DFT results

gaseous GaMe2(acac)⁺, doublet, cation of: (acetylacetonato)dimethylgallium
functional: ωB97X-D3(BJ)
O-Ga-O angle: 98 degrees